First-principles data

At the LAK on r²SCAN geometries level, an O atom (bonded to 1 Ga and 3 Zn; 3.34 Å from the defect) at an O vacancy holding one H (charge -1; as H on metal; the missing O was bonded to 2 Ga and 1 Zn; nearest metals Zn at 1.7 Å, Ga at 1.9 Å, Zn at 2.5 Å, Zn at 3.0 Å and Ga at 3.1 Å) in a-Ga-Zn-O (cation ratio Ga:Zn = 1:1) (remark: such values missed their lab check; a learned potential made the glass; metals trap two of the electrons; includes a lasting rearrangement of the glass; the sign means little, as η is near 1) shows an oxygen-17 quadrupolar coupling C_Q of 0.77 MHz.
According to HSE06 on r²SCAN geometries, an O atom (bonded to 2 Ga and 1 Zn at 1.81 to 1.96 Å) in amorphous Ga-Zn oxide (Ga:Zn = 5:1) (defect-free, quenched sample 5) (remark: such values missed their lab check; a learned potential made the glass) has an oxygen-17 quadrupolar coupling C_Q of 4.96 MHz.
At the HSE06 on r²SCAN geometries level, an O atom (bonded to 2 In and 1 Ga at 1.80 to 2.19 Å) in a-InGaZnO (In:Ga:Zn = 3:2:1) (defect-free, melt-quenched sample 8) (remark: such values missed their lab check; a learned potential made the glass) shows an oxygen-17 quadrupolar coupling C_Q of 5.05 MHz.
At the DFT-r2SCAN level, an O atom (bonded to 2 Ga and 2 Zn; 3.10 Å from the defect) at an O vacancy (charge 0; the missing O was bonded to 2 In and 1 Ga; nearest metals In at 1.4 Å, In at 2.3 Å, Ga at 2.4 Å, In at 3.1 Å and Zn at 3.2 Å) in amorphous InGaZnO4 (cooled at 3 K/ps) (remark: such values missed their lab check; a learned potential made the glass) shows an oxygen-17 quadrupolar coupling C_Q of 2.60 MHz and a quadrupolar asymmetry of 0.48.
At the DFT-r2SCAN level, an O atom (bonded to 3 In and 1 Zn at 1.93 to 2.27 Å) in a-In-Zn-O (cation ratio In:Zn = 2:1) (defect-free, melt-quenched sample 4) (remark: such values missed their lab check; a learned potential made the glass) shows an oxygen-17 quadrupolar coupling C_Q of -2.66 MHz and a quadrupolar asymmetry of 0.84.
At the LAK on r²SCAN geometries level, an O atom (bonded to 2 In and 2 Zn; 3.47 Å from the defect) at an O vacancy holding one H (charge +1; as H on metal; the missing O was bonded to 2 In, 1 Ga and 1 Zn; nearest metals Ga at 1.7 Å, In at 2.2 Å, In at 2.5 Å, Zn at 2.5 Å and Ga at 3.2 Å) in a-InGaZnO (In:Ga:Zn = 2:1:3) (remark: such values missed their lab check; a learned potential made the glass) shows an oxygen-17 quadrupolar coupling C_Q of -2.32 MHz.
According to LAK on r²SCAN geometries, an O atom (bonded to 1 In and 2 Ga; 3.50 Å from the defect) at an O vacancy holding one H (charge -1; as H on metal; the missing O was bonded to 2 In and 1 Ga; nearest metals In at 1.6 Å, Ga at 1.8 Å, In at 2.5 Å, Ga at 3.1 Å and Ga at 3.3 Å) in a-In-Ga-O (cation ratio In:Ga = 1:2) (remark: such values missed their lab check; a learned potential made the glass; metals trap two of the electrons, and in HSE06 such forms are almost never as stable as charge +1) has an oxygen-17 quadrupolar coupling C_Q of 4.32 MHz.
According to DFT-r2SCAN, an O atom (bonded to 1 Ga and 3 Zn; 2.56 Å from the defect) at an O vacancy holding two H (charge 0; as two H on metals; the missing O was bonded to 2 In and 2 Zn; nearest metals Zn at 1.8 Å, In at 2.2 Å, In at 2.4 Å, Zn at 2.6 Å and Ga at 3.3 Å) in a-InGaZnO (In:Ga:Zn = 1:1:2) (remark: such values missed their lab check; a learned potential made the glass) has an oxygen-17 quadrupolar coupling C_Q of 2.42 MHz and a quadrupolar asymmetry of 0.57.
At the DFT-r2SCAN level, an O atom (bonded to 3 Ga and 1 Zn; to 2 Ga and 1 Zn without the defect; 2.86 Å from the defect) at interstitial H (charge -1; as a hydroxyl; nearest metals Ga at 2.4 Å, Zn at 2.5 Å, Ga at 2.7 Å, Zn at 2.8 Å and Ga at 2.9 Å) in a-Ga-Zn-O (cation ratio Ga:Zn = 2:1) (remark: such values missed their lab check; a learned potential made the glass; metals trap two of the electrons; includes a lasting rearrangement of the glass) shows an oxygen-17 quadrupolar coupling C_Q of -4.00 MHz and a quadrupolar asymmetry of 0.32.
At the DFT-r2SCAN level, an O atom (bonded to 4 Zn; 3.10 Å from the defect) at an O vacancy holding one H (charge +1; as H on metal; the missing O was bonded to 1 In and 2 Zn; nearest metals Zn at 1.7 Å, Zn at 1.7 Å, Zn at 2.8 Å, In at 3.0 Å and In at 3.3 Å) in a-InGaZnO (In:Ga:Zn = 1:1:4) (remark: such values missed their lab check; a learned potential made the glass; includes a lasting rearrangement of the glass) shows an oxygen-17 quadrupolar coupling C_Q of -0.90 MHz and a quadrupolar asymmetry of 0.67.
According to HSE06 on r²SCAN geometries, an O atom (bonded to 2 In and 2 Zn at 1.96 to 2.15 Å) in a-In-Zn-O (cation ratio In:Zn = 1:2) (defect-free, melt-quenched sample 4) (remark: such values missed their lab check; a learned potential made the glass) has an oxygen-17 quadrupolar coupling C_Q of -2.18 MHz.
At the DFT-r2SCAN level, an O atom (bonded to 1 Ga and 3 Zn; 2.73 Å from the defect) at an O vacancy (charge 0; the missing O was bonded to 1 Ga and 2 Zn; nearest metals Zn at 1.6 Å, Zn at 1.6 Å, Ga at 2.4 Å, Zn at 2.7 Å and Zn at 2.8 Å) in a-Ga-Zn-O (cation ratio Ga:Zn = 1:5) (remark: such values missed their lab check; a learned potential made the glass) shows an oxygen-17 quadrupolar coupling C_Q of -2.95 MHz and a quadrupolar asymmetry of 0.22.